First-principles data

- tetragonal Ti3Si (P42/n, No. 86): DFT (r2SCAN) elastic stiffness C11 226 GPa, elastic stiffness C12 101 GPa, elastic stiffness C13 75.5 GPa, elastic stiffness C33 236 GPa, elastic stiffness C44 71.4 GPa, elastic stiffness C66 73.6 GPa
- Zr2CoP (Amm2): DFT (r2SCAN) elastic stiffness C44 90.7 GPa, elastic stiffness C55 93.9 GPa, elastic stiffness C66 123 GPa
- ScRh5In4 (P4/mmm): DFT (r2SCAN) (remark: elastically unstable) elastic stiffness C11 170 GPa, elastic stiffness C12 202 GPa, elastic stiffness C13 130 GPa, elastic stiffness C33 246 GPa, elastic stiffness C44 82.2 GPa, elastic stiffness C66 88.7 GPa
- tetragonal LaNiSn3 (I4mm, No. 107): DFT (r2SCAN) elastic stiffness C11 116 GPa, elastic stiffness C12 60.4 GPa, elastic stiffness C13 50.9 GPa, elastic stiffness C33 117 GPa, elastic stiffness C44 17.5 GPa, elastic stiffness C66 38.9 GPa
- monoclinic Ag(O2)2F (C2/m, No. 12): r²SCAN+rVV10 elastic stiffness C11 25.4 GPa, elastic stiffness C12 12.4 GPa, elastic stiffness C13 12.5 GPa, elastic stiffness C22 27.4 GPa, elastic stiffness C23 3.3 GPa, elastic stiffness C33 160 GPa
- defect chalcopyrite CdGa2Te4: r²SCAN+rVV10 elastic stiffness C16 0.2 GPa
- monoclinic La4N2TeSe2 (C2/m, No. 12): r²SCAN+rVV10 elastic stiffness C11 96.0 GPa, elastic stiffness C12 40.3 GPa, elastic stiffness C13 34.0 GPa, elastic stiffness C22 112 GPa, elastic stiffness C23 17.2 GPa, elastic stiffness C33 45.8 GPa
- orthorhombic MgMnZn6 (Pmm2, No. 25): DFT (r2SCAN) elastic stiffness C11 173 GPa, elastic stiffness C12 50.6 GPa, elastic stiffness C13 63.3 GPa, elastic stiffness C22 124 GPa, elastic stiffness C23 60.0 GPa, elastic stiffness C33 93.5 GPa
- cubic BiNiTe (P213, No. 198): DFT (r2SCAN) elastic stiffness C11 150 GPa, elastic stiffness C12 46.5 GPa, elastic stiffness C44 39.2 GPa
- orthorhombic Y3AlSe2 (Immm, No. 71): r²SCAN+rVV10 elastic stiffness C11 121 GPa, elastic stiffness C12 15.9 GPa, elastic stiffness C13 72.0 GPa, elastic stiffness C22 175 GPa, elastic stiffness C23 19.7 GPa, elastic stiffness C33 130 GPa
- tetragonal Ta2RhPt (P4/mmm, No. 123): DFT (r2SCAN) elastic stiffness C11 343 GPa, elastic stiffness C12 263 GPa, elastic stiffness C13 173 GPa, elastic stiffness C33 466 GPa, elastic stiffness C44 144 GPa, elastic stiffness C66 165 GPa
- Ag2In2Te3S (C2): r²SCAN+rVV10 elastic stiffness C11 63.8 GPa, elastic stiffness C12 40.1 GPa, elastic stiffness C13 31.3 GPa, elastic stiffness C22 58.8 GPa, elastic stiffness C23 40.6 GPa, elastic stiffness C33 58.1 GPa